Gd2Hf2O7 (gadolinium hafnate) in Fd-3m was studied in DFT-r2SCAN, where its one-dimensional rms displacement of Gd atoms at 298 K equals 0.095 Å, its one-dimensional rms displacement of Hf atoms at 298 K equals 0.058 Å and its one-dimensional rms displacement of O atoms at 298 K equals 0.083 Å. the lanthanum titanium oxide La4Ti3O12 in R-3 was studied in DFT-r2SCAN, where its one-dimensional rms displacement of La atoms at 298 K equals 0.078 Å, its one-dimensional rms displacement of Ti atoms at 298 K equals 0.062 Å and its one-dimensional rms displacement of O atoms at 298 K equals 0.090 Å. tetragonal Ba2YCu3O6 in P4/mmm was studied in DFT-r2SCAN, where its one-dimensional rms displacement of Ba atoms at 298 K equals 0.087 Å, its one-dimensional rms displacement of Y atoms at 298 K equals 0.072 Å, its one-dimensional rms displacement of Cu atoms at 298 K equals 0.086 Å and its one-dimensional rms displacement of O atoms at 298 K equals 0.095 Å. Within DFT-r2SCAN, the ytterbium magnesium nickel hydride YbMgNiH4 in P213 is found to have a one-dimensional rms displacement of Yb atoms at 298 K of 0.158 Å, a one-dimensional rms displacement of Mg atoms at 298 K of 0.102 Å, a one-dimensional rms displacement of Ni atoms at 298 K of 0.094 Å and a one-dimensional rms displacement of H atoms at 298 K of 0.164 Å. Within DFT-r2SCAN, the scandium aluminum nitride Sc3AlN2 in P63/mmc is found to have a one-dimensional rms displacement of Sc atoms at 298 K of 0.060 Å, a one-dimensional rms displacement of Al atoms at 298 K of 0.115 Å and a one-dimensional rms displacement of N atoms at 298 K of 0.065 Å. Al2SiS in I-42d was studied in DFT-r2SCAN, where its one-dimensional rms displacement of Al atoms at 298 K equals 0.098 Å, its one-dimensional rms displacement of Si atoms at 298 K equals 0.094 Å and its one-dimensional rms displacement of S atoms at 298 K equals 0.089 Å. chantalite (CaAl2SiO4(OH)4) was studied in DFT-r2SCAN, where its one-dimensional rms displacement of Ca atoms at 298 K equals 0.075 Å, its one-dimensional rms displacement of Al atoms at 298 K equals 0.067 Å, its one-dimensional rms displacement of H atoms at 298 K equals 0.156 Å, its one-dimensional rms displacement of Si atoms at 298 K equals 0.061 Å and its one-dimensional rms displacement of O atoms at 298 K equals 0.080 Å. the bismuth platinum selenide BiPtSe in P213 was studied in DFT-r2SCAN, where its one-dimensional rms displacement of Bi atoms at 298 K equals 0.086 Å, its one-dimensional rms displacement of Pt atoms at 298 K equals 0.086 Å and its one-dimensional rms displacement of Se atoms at 298 K equals 0.091 Å.